A (100) surface slab of PdAu₂Sn₆ (≈10-Å-thick layer with the outermost Sn substituted by Ge, indices in the ordered crystal's lattice basis) was studied in DFT-r2SCAN, where its calculated band gap equals 0.00 eV.
Neutral antisite tantalum on the tungsten sublattice (TaW) (next to 8 Ta) in orthorhombic Ta₇W₅ in #65 (periodic cell with 24 atoms) was studied in mBEEF, where its density of states within about 0.4 eV of the Fermi level equals 0.865 states/eV per atom.
A (110) slab of Heusler MgNi₂Sb (4.3 Å thick film) was studied in DFT-PBEsol, where its work function equals 3.78 eV.
Within HSEsol, orthorhombic Mg₁₁CrSi₁₂O₃₆ in #44 is found to have a calculated widest gap near the Fermi level of 3.758 eV, a calculated gap between filled and empty levels of 3.758 eV and a largest spin moment on one atom of 3.317 μB.